A Nb-for-W substitution (Nb_W) in MoSe₂Te₂W [#164] (1 of 6 replaced) was studied in DFT-LDA (remark: doubtful), where its net spin moment of the cell equals 0.001 μB and its largest spin moment on one atom equals 0.000 μB. Within DFT-LDA, an Ag₂AsS₄Tl(001) slab [#23] (12.1 Å thick film) is found to have a surface energy of 0.28 J/m2. a Ce₂N₂Se(112̄0) slab [#164] (7.8 Å thick film) was studied in hybrid DFT (HSE06), where its calculated smallest direct gap equals 2.214 eV. Within DFT (r2SCAN), the (10-11) surface of Rh2Ni3 [R-3m] (4.5 Å film) is found to have a density of states within about 0.2 eV of the Fermi level of 1.156 states/eV per atom, a spin polarisation near the Fermi level of -62.67 % and a largest spin moment on one atom of 1.113 μB. AlO₄W [#12] was studied in DFT-LDA, where its calculated widest gap near the Fermi level equals 1.052 eV and its calculated gap between filled and empty levels equals 1.052 eV. A 2D slab of SSn [#36] (3L) was studied in OFR2, where its electron affinity equals 3.31 eV. As measured, SSn (Pnma) has an electron affinity of 3.65 eV (single crystal, 300 K, XPS and IPES). Within DFT (PBEsol), a RuSn₄(110) slab [#68] (5.5 Å thick film) is found to have a work function of 4.47 eV. The (100) surface of CoPdP [P4/nmm] (5.3 Å film) was studied in optB88-vdW, where its work function equals 4.86 eV. The (10-10) surface of UNi2 [P63/mmc] (12.6 Å film) was studied in DFT (PBEsol), where its density of states within about 0.2 eV of the Fermi level equals 1.834 states/eV per atom and its spin polarisation near the Fermi level equals 38.45 %. Within DD-RSH-CAM, a neutral Cr-site vacancy (V_Cr) in Ca₂CrO₆Ta [#12] (40 atoms/cell) (remark: not the ground state; doubtful: the result may owe much to the strain of another method's geometry) is found to have a calculated widest gap near the Fermi level of 2.299 eV and a calculated gap between filled and empty levels of 2.299 eV. Within PET-MAD-S 1.6 (machine-learned potential), AlAu₃In [#11] is found to have a volume of 19.2 Å³/atom. a FeO₂Pt(112̄0) slab [#166] (6.9 Å thick film) was studied in hybrid DFT (HSE06) (remark: doubtful: it includes the strain energy of another functional's geometry), where its surface energy equals 1.19 J/m2. Within hybrid DFT (HSE06), a neutral F interstitial defect (Fᵢ) in Cl₃KMn [#11] (30 atoms/cell) (remark: not the ground state) is found to have a calculated widest gap near the Fermi level of 2.426 eV, a calculated gap between filled and empty levels of 1.020 eV, a net spin moment of the cell of 29 μB and a largest spin moment on one atom of 4.509 μB. A neutral Si interstitial in BaSi2 [P4332] (24-atom cell, Si-rich) was studied in PET-OMat-S (machine-learned potential), where its defect formation energy equals 1.88 eV. Within hybrid DFT (HSE06), a TaTi(001) slab [#129] (6.4 Å thick film) is found to have a calculated band gap of 0.00 eV. Within r2SCAN+rVV10, a B-for-N substitution (B_N) (site 2 of 5) in N₈Ti₅Zr₃ [#22] (1 of 16 replaced) is found to have a density of states within about 0.4 eV of the Fermi level of 0.399 states/eV per atom. Within r2SCAN+D3(BJ), Bi2InO4F [C2/m] is found to have a volume of 13.9 Å³/atom. Within TASK, Sb substituting for Mg in MgLaCuP2 [P3m1] (1 in 6) (remark: doubtful) is found to have a net spin moment of the cell of 0.104 μB and a largest spin moment on one atom of 0.006 μB. Within DFT (r2SCAN), a neutral Mo-site vacancy (V_Mo) (next to 6 Ge and 4 Si) in Ge₃Mo₂Si₃W [#8] (27 atoms/cell) is found to have a mean outward shift of the defect site's first shell of neighbours of -0.041 Å and a largest shift of a host atom of 0.089 Å. Within MACE-MPA-0 (machine-learned potential), Co₂Pt₆RhSc₃ [#12] is found to have a shear modulus (Hill average) of 84.82 GPa, a Young's modulus (Hill average) of 221.1 GPa, a highest zone-centre vibration of the computed cell of 247.2 cm⁻¹, an energy of mixing from ScRhPt2 and ScCoPt2 in the P4/mmm structure of 0.321 meV/atom, a Poisson's ratio (Hill average) of 0.304 and a longitudinal speed of sound in a polycrystal of 4.688 km/s. Within DFT (r2SCAN), Al₄B₄Cr₃Mn [#8] is found to have a density of states within about 0.4 eV of the Fermi level of 0.540 states/eV per atom. A neutral Ba-site vacancy (V_Ba) in AlBBa₂Pd₆ [#12] (30-atom host supercell, chemical potentials taken from the elemental phases) was studied in hybrid DFT (HSE06) (remark: doubtful: it includes the strain energy of another functional's geometry), where its defect formation energy equals 3.02 eV. Within HLE16, the (100) surface of InGaSSe [Pmn21] (5.8 Å film) is found to have an ionization energy of 6.63 eV. A Cd-for-Ca substitution (Cd_Ca) in CaGe₂PtZn [#119] (1 of 5 replaced) was studied in DFT (r2SCAN), where its substitution energy equals 2.90 eV. a CoNiRu₂(112̄0) slab [#166] (3.9 Å thick film) was studied in hybrid DFT (HSE06), where its calculated band gap equals 0.00 eV. Within hybrid DFT (HSE06), a neutral Ag-on-Al antisite defect (Ag_Al) (next to 4 Ag, 4 Al and 4 Mn) in AgAl₃Mn₂ [#123] (24 atoms/cell) is found to have a density of states within about 0.4 eV of the Fermi level of 0.291 states/eV per atom, a spin polarisation near the Fermi level of -24.67 %, a net spin moment of the cell of 27.06 μB and a largest spin moment on one atom of 3.714 μB. Sc4PtCu2Al [R-3m] was studied in PET-MAD-S 1.6 (machine-learned potential), where its bulk modulus equals 89 GPa. Within DFT (PBEsol), La2PtPdP2 [P-6m2] is found to have a density of states within about 0.4 eV of the Fermi level of 0.397 states/eV per atom. The (0001) surface of Sn [P63/mmc] (22.7 Å film, hydrogen-capped) was studied in r2SCAN+D3(BJ), where its density of states within about 0.2 eV of the Fermi level equals 0.020 states/eV per atom. Within r2SCAN+D3(BJ)-ATM, AsIn₆P₅ [#5] is found to have a calculated band gap of 0.92 eV. Al₂Ca₂Ga [#12] was studied in hybrid DFT (HSE06), where its density of states within about 0.4 eV of the Fermi level equals 0.346 states/eV per atom. Within DFT (r2SCAN), a Se₃SiY₄(100) slab [#139] (8.6 Å thick film) is found to have a work function of 2.82 eV.